{"compound": "ZrTiPd2Si4", "space_group": "P4mm", "method": "BLYP", "volume [Å³ per atom]": 16.7}
{"compound": "In5AlP4Sb2", "space_group": "P3m1", "system": "-0.75% uniaxial strain along [1-100]", "method": "r²SCAN", "lowest optical phonon at the zone centre (negative if imaginary) [cm⁻¹]": 26.17}
{"compound": "LuCuNO", "space_group": "P4/mmm", "method": "WC", "density of states within about 0.2 eV of the Fermi level [states/eV per atom]": 0.528, "mean Fermi velocity [10⁵ m/s]": 3.528}
{"compound": "CuInGa4O8", "space_group": "F-43m", "method": "LDA", "density of states within about 0.4 eV of the Fermi level [states/eV per atom]": 0.465, "largest spin moment on one atom [μB]": 0.059}
{"compound": "PdCo2InSb", "space_group": "P3m1", "method": "GGA-PBEsol", "volume [Å³ per atom]": 15.9}
{"compound": "TiSnTe4", "space_group": "P3m1", "method": "r2SCAN+D3(BJ)", "lowest optical phonon at the zone centre (negative if imaginary) [cm⁻¹]": 17.15}
{"compound": "PbB2HfO6", "space_group": "R-3", "method": "GGA-PBEsol", "volume [Å³ per atom]": 12.2}
{"compound": "Nb3Ru", "space_group": "Fm-3m", "method": "HSE", "computed band gap [eV]": 0.00}
{"compound": "B5As2P3", "space_group": "R3m", "method": "HSE", "computed band gap [eV]": 1.70}
{"compound": "BaMgTeSe", "space_group": "Pm", "method": "GGA-PBEsol", "static permittivity": 20.9}
{"compound": "3R-NbS2", "space_group": "R3m", "method": "HSE06+D3(BJ)", "lowest optical phonon at the zone centre (negative if imaginary) [cm⁻¹]": 237.3}
{"compound": "ordered Sn0.5Si0.5Se2", "space_group": "I-4", "method": "GGA-PBEsol", "volume [Å³ per atom]": 28.1}